tetragonal Ta4W (I4/m), (110) surface by r²SCAN → specific surface energy 2.82 J/m²
hexagonal Sc2AsS (P6_3/mmc), (20-21) surface by r²SCAN → specific surface energy 1.01 J/m²
LuAlO3 (Pnma), (121) surface by r²SCAN → specific surface energy 1.74 J/m²
tetragonal ZrTi2Ge (P4_2/n), (101) surface by r2SCAN+rVV10 → specific surface energy 2.07 J/m²
tetragonal PbPo2 (I4/mcm), (112) surface by r2SCAN+rVV10 → specific surface energy 0.33 J/m²
monoclinic Ge5Se7 (C2/m), (201) surface by r2SCAN+rVV10 → specific surface energy 0.25 J/m²
monoclinic ordered Ba0.5Sr0.5O2 (C2/m), (001) surface by r²SCAN → specific surface energy 0.50 J/m²
β-Ta3Ge, (120) surface by r2SCAN+rVV10 → specific surface energy 2.77 J/m²
hexagonal Ti3Ir2In3 (P-62m), (11-20) surface by r²SCAN → specific surface energy 1.76 J/m²
cubic ordered Mg0.125Zn0.875Se (F-43m), (100) surface by r²SCAN → specific surface energy 0.57 J/m²
tetragonal Nb2In (I4/mmm), (110) surface by r²SCAN → specific surface energy 1.91 J/m²
Cr3B2 (P4/mbm), (110) surface by r²SCAN → specific surface energy 3.31 J/m²
hexagonal Ta7Ru6B8 (P6/m), (20-21) surface by r2SCAN+rVV10 → specific surface energy 3.51 J/m²
monoclinic Cu16Cd7ZnSi8S32 (Cm), (11-1) surface by r²SCAN → specific surface energy 0.60 J/m²
orthorhombic magnesium thioaluminate (MgAl2S4) (Pnma), (211) surface by r2SCAN+rVV10 → specific surface energy 0.81 J/m²
Zr3TiSn4O12 (Pm), (031) surface by r²SCAN → specific surface energy 0.86 J/m²
hexagonal zirconium nitride (ZrN) (P6_3/mmc), (10-11) surface by r²SCAN → specific surface energy 2.18 J/m²
Ba2ZnWO6 (Fm-3m), (100) surface by r²SCAN → specific surface energy 1.16 J/m²
KBa4Sb3O (I4/mcm), (100) surface by r2SCAN+rVV10 → specific surface energy 0.49 J/m²
orthorhombic ScRhAl (Pnma), (010) surface by r²SCAN → specific surface energy 1.72 J/m²
hexagonal Zr2Fe3Al (P6_3/mmc), (20-23) surface by r2SCAN+rVV10 → specific surface energy 2.59 J/m²
rhombohedral Co4AlSi3 (R3), (2-1-13) surface by r²SCAN → specific surface energy 2.11 J/m²
orthorhombic Cs3AuSi4 (Pmmn), (110) surface by r²SCAN → specific surface energy 0.23 J/m²
hexagonal potassium calcium carbonate fluoride (KCa(CO3)F) (P-6m2), (11-20) surface by r²SCAN → specific surface energy 0.54 J/m²